Computed values

According to PBEsol (partly with r2SCAN force constants) + T-matrix and Boltzmann transport, a hydrogen interstitial defect in zincblende aluminium phosphide (F-43m) (charge +1, defect conc. 1E20 cm-3, w/o free-carrier scattering) (remark: the same calculation in r2SCAN missed its lab check on dopants that give free carriers; the defect's scattering is probably a little low; rough, as an atom is too loosely held to be harmonic; rough, as it relaxed to another structure than r2SCAN's; that move may be an artifact of one k-point) has a lattice contribution to thermal conductivity at room temperature including boundary scattering with L_b = 20 nm of 9.57 W m-1 K-1, a lattice contribution to thermal conductivity at room temperature including boundary scattering with L_b = 100 nm of 17.6 W m-1 K-1 and a lattice contribution to thermal conductivity at room temperature including boundary scattering with L_b = 1000 nm of 25.3 W m-1 K-1.
At the HISS level, an Al DB with three N back bonds near the Si3N4/Al0.25Ga0.75N interfaces on the polar faces (0.7 Å into the Al0.25Ga0.75N from interface 1, the metal face, (0001), of Al0.25Ga0.75N against Si3N4, total charge 0, reaction: Al-H + H′2 → Al-H′ + HH′) (remark: one path at one site in one model; not checked against measurements) shows a reaction energy (negative = exothermic) of 0.00 eV.
At the transition-state theory on HSE06-D3(BJ)//r2SCAN+rVV10 level, the reaction NH3(g) → NH2* + H* (dissociative adsorption) at the two atoms of one dimer (bare Si and bare Si) on Si(001)-(2×1):H surface, apart from the reacting sites (2.36 nm² surface cell) (remark: r2SCAN+rVV10 missed its lab check on barriers) shows a log10 of the reaction rate per free site in s⁻¹ from the gas at 1 Torr and 1000 °C of 4.7, a log k (base 10, s⁻¹) referenced to the adsorbed state, T = 400 °C of 7.4, a log k (base 10, s⁻¹) referenced to the adsorbed state, T = 600 °C of 8.6, a log k (base 10, s⁻¹) referenced to the adsorbed state, T = 800 °C of 9.4 and a log k (base 10, s⁻¹) referenced to the adsorbed state, T = 1000 °C of 10.0.
According to r2SCAN+rVV10, the reaction hexyne → C6H9* + H* (by C-H scission; hexyne = 3-hexyne) on bare C54-TiSi2(001) slab (1.57 nm² supercell) (remark: the slab has a lower form) has a q_B(reacting Ti, TS) from Bader charge analysis of 1.37 e, a q_B(reacting C, TS) from Bader charge analysis of -0.10 e and a q_B(reacting H, TS) from Bader charge analysis of -0.30 e.
According to binary-encounter-Bethe (BEB) theory on Hartree-Fock orbitals with an ωB97M-V threshold, gaseous Ge(vinyl)2 (name: divinylgermanium) (remark: not checked against measurements) has a maximum total electron-impact ionization cross section of 13.6 Å² and an incident electron energy at maximum ionization cross section of 65 eV.
According to transition-state theory on rev-vdW-DF2//r2SCAN+rVV10, the reaction Ta(NMe2)5 → C10H29N5Ta* + H* (by C-H scission; Ta(NMe2)5 = pentakis(dimethylamido)tantalum) at a full inhibitor layer of butanethiol (bound by BuSH → C4H9S* + ½ H2; 5.7 per nm²) on bare Ru(0001) surface (at a gas pressure of 10 Pa, in a 1.57 nm² simulation cell) (remark: not checked against measurements; a surface atom is drawn up, over an unknown barrier; from a constrained structure, not a true saddle; the final products' energy is unknown; with estimated vibrations) has a log10 of the net turnover frequency in s⁻¹ at 150 °C, neglecting competing reactions of -76.6, a log10 of the net turnover frequency in s⁻¹ at 250 °C, neglecting competing reactions of -63.2 and a log10 of the net turnover frequency in s⁻¹ at 350 °C, neglecting competing reactions of -54.0.
At the DFT-PBEsol level, the band of the bend of OH bonded to Si (the lower in wavenumber of 2 such; 2 modes per cell) at the reacting site after the step O-HfCl3* + N2H4 → O-HfCl2(NHNH2)* + HCl (earlier: HfCl4 binds at O-H and loses Cl as HCl) on OH-terminated α-cristobalite SiO2(101) with 4.9 single Si-OH groups per nm² (cell area 1.6 nm²) (remark: not checked against measurements; the product may have lower forms; less sure, as it couples to atoms that were held) shows an integrated IR absorption intensity per cell, polarised along the surface normal of 47 km/mol.
At the r2SCAN+rVV10 on rescaled rev-vdW-DF2 geometries level, substitutional Pt at a lattice site 2.3 Å below the stepped Mo(321) surface (remark: the same calculation in rev-vdW-DF2 missed its lab check on pure metals) shows a substitution energy of Pt for Mo relative to bulk Pt and bulk Mo of 0.73 eV and a segregation energy E_seg with respect to the same type of site at a depth of 4.0 Å (negative if this site is favoured) of 0.43 eV.